Calculated properties

KTlSb2O4 (C2); DFT (r2SCAN); ΔEf -1.41 eV atom⁻¹
C15H15F3O (P2_1); r2SCAN+rVV10; electron density-of-states effective mass 8.8 m_0; effective density of states at the conduction band edge at 300 K 6.5e+20 per cm³; energy difference between the first and second conduction bands 0.00 eV; hole effective mass 16 m_0; density of states effective mass of holes 17 m_0; NV (300 K) 1.8e+21 per cm³
TmMo2SbO9 (C2/c); r2SCAN shifted to the HSE06 gap; refractive index (589 nm, 59° from c) 2.10; nb(589 nm) 2.11; refractive index at 589 nm in a direction 25° from the a axis 2.15
Hf2TlC MAX phase; DFT (r2SCAN); shear modulus 93.1 GPa; Young modulus 228 GPa; Poisson's ratio σ 0.22; density ρ 13.4 g/cm^3; modulus of hydrostatic compression 138 GPa; AU 0.16 [lab value: density = 13.65 g/cm³ (M2AX (211 MAX phase), theoretical density from lattice parameters)]
SrCoZnP (P4/nmm); r2SCAN+rVV10; bandwidth of hyperbolic dispersion 0.00 eV; absorptive part ε2 of the interband dielectric function averaged from 800 to 2500 nm 31
Ni8RhS8 (Fm-3m); hybrid DFT (HSE06); theoretical Eg 0.00 eV
Pd7SnSb2As2 (I4/mmm); DFT (r2SCAN); V/N 19.4 Å³/atom
HfPd2Si2 (I4/mmm); DFT (r2SCAN); Bader partial charge averaged over Hf sites 1.75 e; Bader partial charge averaged over Pd sites -0.82 e; Bader partial charge averaged over Si sites -0.05 e
PtRh3Te8 (C2/m); r2SCAN+rVV10; interband ε2 at 0.5 eV 26; interband ε2 at 0.75 eV 26; interband ε2 at 1 eV 23; interband ε2 at 1.25 eV 23; interband ε2 at 1.5 eV 24; interband ε2 at 2 eV 22
MgZr2Au3 (P4/mmm); DFT (r2SCAN); Drude plasma frequency 5.64 eV; √⟨v_F²⟩ 6.49 ×10⁵ m/s; ρ0λ product 10.3 ×10⁻¹⁶ Ω m²; ħω_p,min 4.53 eV; largest intraband plasma frequency 6.13 eV; resistivity scaling figure of merit ρλ for the best axis 8.72 ×10⁻¹⁶ Ω m²
La2RhPt (P2_1/m); DFT (r2SCAN); density of states at the Fermi level with spin-orbit coupling 0.56 per eV per atom; atomization energy per atom with SOC 5.54 eV atom⁻¹
MgNiSn2 (Cmmm); DFT (r2SCAN); density of states at the Fermi level with spin-orbit coupling 0.32 per eV per atom